First-principles data

Ni₂Ir (space group Cmcm), face: (1 1 0) by r²SCAN => mean surface energy of the equilibrium shape 2.28 J/m², flatness of the equilibrium shape 1.02, elongation of the equilibrium shape 1.01, sphericity of the equilibrium shape 0.92, formation energy of a 5 nm particle 0.253 eV per atom, share of the equilibrium shape on {110} 5 %